Computed values

Formula	System	Functional	Remark	log10 θ_eq of the intact molecule at 250 °C, neglecting reactions
amorphous Al₂O₃ surface with an OH density of 7.2 nm⁻²	(cyclopentadienyl)indium adsorbed on a full inhibitor layer of (dimethylamino)trimethylsilane (bound by SiMe3(NMe2) + H* → SiC3H9* + C2H7N; 2.7 per nm²), at a gas pressure of 10 Pa, in a 1.11 nm² simulation cell	transition-state theory on rev-vdW-DF2//r²SCAN+rVV10	not checked against measurements; one patch of a glass that a learned potential made; the slab has a lower form; with estimated vibrations	-8.5
clean tetragonal W₂N(001) with a β-Mo₂N-type structure	MoCl5 adsorbed, at a gas pressure of 10 Pa, in a 1.46 nm² simulation cell	transition-state theory on r²SCAN+rVV10	not checked against measurements; the slab has a lower form	0.0